Q: What does ωB97M(2)//PBE0-D3(BJ) give for the gas-phase reaction RuCpI(CO)2 → RuCpI(CO) + CO (remark: this method missed its lab check)?
A: The bond dissociation enthalpy at 298 K is 171.0 kJ/mol.

Q: What does r2SCAN-D4//PBE0-D3(BJ) give for the gas-phase reaction SbMe2(NHtBu) → SbMe2 + NHtBu (remark: not checked against measurements)?
A: The bond dissociation enthalpy at 298 K is 228.8 kJ/mol.

Q: What does ωB97M(2)//PBE0-D3(BJ) give for the gas-phase reaction VCl3Br → VCl3 + Br?
A: The bond dissociation enthalpy at 298 K is 259.1 kJ/mol.

Q: What does PBE0-D3(BJ) give for the gas-phase reaction AlMe2Br → AlMeBr + Me (remark: not checked against measurements)?
A: The bond dissociation enthalpy at 298 K is 330.0 kJ/mol and the reaction entropy at 298 K and 1 bar is 150 J/(mol K).

Q: What does ωB97M-V//PBE0-D3(BJ) give for the gas-phase reaction Ti(NMe2)3(OiPr) → Ti(NMe2)2(OiPr) + NMe2 (remark: not checked against measurements; unsure, as CCSD(T) disagrees)?
A: The bond dissociation enthalpy at 298 K is 307.9 kJ/mol, the Gibbs energy of reaction at 298 K and 1 bar is 248 kJ/mol, the Gibbs energy of reaction at 500 K and 1 bar is 207 kJ/mol and the Gibbs energy of reaction at 700 K and 1 bar is 166 kJ/mol.